First-principles data

Zr atom dissolved interstitially in amorphous Ti42C17N41, largest-void insertion with ionic relaxation, mean of the per-site values by r2SCAN (remark: this method missed its lab check; a learned potential made the glass; other atoms move most in some hops; single hops understate the barrier to diffusion) => energy barrier of the most facile single hop 1.31 eV, E_sol(TS) of the lowest-barrier hop, ref. bulk Zr -0.67 eV